Simulation summary

## O vacancy near the amorphous SiO$_{2}$/β-Ga$_{2}$O$_{3}$(010) interface, 2.4 Å into the β-Ga2O3 from interface 1, at a site bonded to 4 Ga, Fermi level at the VBM of β-Ga2O3, against O2 molecules
HISS results
remark: one site in one model; not checked against measurements
defect formation energy in charge state +2: -3.58 eV
defect formation energy in charge state +1: 0.86 eV
defect formation energy in charge state 0: 4.50 eV

## SiH$_{3}$ on Mo$_{3}$Si(110) with Si termination and an O precoverage of 5.9 per nm², surface cell area 1.35 nm²
RPBE//rev-vdW-DF2 results
remark: the same calculation in rev-vdW-DF2 missed its lab check on clean surfaces
ΔE$_{form}$ (ref. SiH$_{4}$(g) and H$_{2}$(g)): -0.55 eV
weakening of adsorption relative to the clean surface (positive if weaker): 0.13 eV

## O_i point defect near the interface of a-Al$_{2}$O$_{3}$ on a-InGaZn$_{4}$O$_{7}$, 0.7 Å into the amorphous Al2O3 from interface 1, bonded to 1 Al + 3 Zn at charge +1, bonded to 1 Al + 1 Ga + 1 Zn at charge -2, Fermi level at the VBM of amorphous InGaZn4O7, against O2 molecules
r²SCAN results
remark: one site in one model; not checked against measurements
defect formation energy in charge state -1: 1.30 eV

## Hf(cyclo[CCHCHCHCH])(NH)Cl adsorbed on Hf/N-terminated HfN(100)
r²SCAN+rVV10//rev-vdW-DF2 results
remark: the same calculation in rev-vdW-DF2 missed its lab check
ΔE$_{form}$, energy zero set by solid Hf and CH$_{4}$, HCl, NH$_{3}$ and H$_{2}$ gases: 0.28 eV

## N(CH$_{3}$)$_{2}$ adsorbate on NiAl(100), Al-terminated
rev-vdW-DF2 results
remark: this method missed its lab check
formation energy E$_{f}$ with respect to gaseous CH$_{4}$, NH$_{3}$ and H$_{2}$: 0.38 eV

## surface-bound Ir(CH$_{2}$CH)(acac) on Ir(100), acac: acetylacetonate
RPBE//rev-vdW-DF2 results
remark: the same calculation in rev-vdW-DF2 missed its lab check
ΔE$_{form}$ (ref. Ir(s), CH$_{4}$(g), H$_{2}$O(g), H$_{2}$(g)): 8.70 eV

## Ge on Si's site near the interface of SiO2 on Si0.75Ge0.25(001) strained to Si, 5.5 Å into the amorphous SiO2 from interface 2, at a site bonded to 4 O, Fermi level at the VBM of Si0.75Ge0.25, against Ge and Si
HSE06 results
remark: one site in one model; not checked against measurements
defect formation energy in charge state 0: 3.72 eV

## Zn on Si's site near the interface of amorphous SiO2 on amorphous InGaZnO4, 1.0 Å into the amorphous SiO2 from interface 1, at a site bonded to 4 O, Fermi level at the VBM of amorphous InGaZnO4, against hcp Zn and Si
HISS results
remark: one site in one model; includes a wider rearrangement of the stack; not converged with the cell's size; a hybrid's energy for a metal is a doubtful reference; not checked against measurements
defect formation energy in charge state +2: 4.85 eV
defect formation energy in charge state +1: 6.33 eV

## interstitial H atom near the interface of a GeO$_{2}$ layer on Ge(001), a-GeO$_{2}$ at 0.3 Å from interface 1, q = +1 with 1 bonded O, q = -1 with 1 bonded Ge, Fermi level at E$_{V}$(Ge), against gas-phase H$_{2}$ molecules
HSE06 results
remark: one site in one model; includes a wider rearrangement of the stack; the H stays a proton, with its electrons on the stack's own atoms; not converged with the cell's size; not checked against measurements
defect formation energy in charge state 0: 1.31 eV

## SiHI$_{2}$ adsorbed on the CH$_{2}$CHCH$_{2}$-precovered (3.4 nm⁻²), Co/Si-terminated CoSi(100) surface, surface cell area 1.17 nm²
RPBE//rev-vdW-DF2 results
remark: the same calculation in rev-vdW-DF2 missed its lab check on clean surfaces; the layer rearranges into a higher form than its reference, and a lower one may exist
formation energy E$_{f}$ with respect to gaseous HI, SiH$_{4}$ and H$_{2}$: -0.85 eV
weakening of adsorption relative to the clean surface (positive if weaker): 1.63 eV

## Si on Hf's site near the interface of amorphous HfO2 on amorphous In3GaZn2O8, 0.2 Å into the amorphous In3GaZn2O8 from interface 1, at a site bonded to 6 O, Fermi level at the VBM of amorphous In3GaZn2O8, against Si and hcp Hf
HISS results
remark: one site in one model; includes a wider rearrangement of the stack; a hybrid's energy for a metal is a doubtful reference; not checked against measurements
defect formation energy in charge state 0: 2.88 eV

## SiH$_{2}$F/HfSi(210) (Si termination, lattice parameters b < c < a)
r²SCAN+rVV10//rev-vdW-DF2 results
remark: the same calculation in rev-vdW-DF2 missed its lab check
formation energy E$_{f}$ with respect to gaseous HF, SiH$_{4}$ and H$_{2}$: -2.26 eV